First-principles data

Calculations on C on O's site next to Sn on Si's site in alpha-quartz SiO2 (P3221) (charge -1, spin 1/2, about C1 symmetry, nucleus: O with 1 Si at 1.58 Å and 1 Sn at 1.96 Å, 3.31 Å from the atom with the most spin) with HSE yield an isotropic part of the ¹⁷O hyperfine tensor of -9.25 MHz, an axial component of the ¹⁷O hyperfine tensor, (A∥ − A_iso)/2 of -2.06 MHz, a ¹⁷O nuclear quadrupole coupling e²Qq/h of -4.82 MHz, an EFG asymmetry parameter η of 0.57, a net spin within the atom's Voronoi cell of 0.013 electrons and a site-projected net spin of s character (PAW sphere) of 0.001 electrons.

Calculations on Hf-site Si next to a vacant O site (SiHf–VO) in monoclinic HfO2 (P2_1/c) (charge -1, spin 1/2, on the O site with 3 Hf at a mean 2.08 Å, about C1 symmetry, nucleus: O with 3 Hf at 2.04 to 2.14 Å, 2.88 Å from the atom with the most spin) with r2SCAN on HSE06 geometries (remark: in a test radical the isotropic part was over 25% off the all-electron value) yield an isotropic part of the ¹⁷O hyperfine tensor of -17.3 MHz and an axial component of the ¹⁷O hyperfine tensor, (A∥ − A_iso)/2 of -1.64 MHz.

With DD-PBE0 on HSE06 geometries, we obtain for a vacant O site (VO) in sapphire (Al2O3) (charge +1, spin 1/2, about C2 symmetry, nucleus: O with 4 Al at 1.83 to 2.02 Å, 3.48 Å from the atom with the most spin, mean of 2 alike) an isotropic part of the ¹⁷O hyperfine tensor of -11.6 MHz, an axial component of the ¹⁷O hyperfine tensor, (A∥ − A_iso)/2 of -2.36 MHz, a ¹⁷O nuclear quadrupole coupling e²Qq/h of 2.27 MHz and a net spin within the atom's Voronoi cell of 0.023 electrons.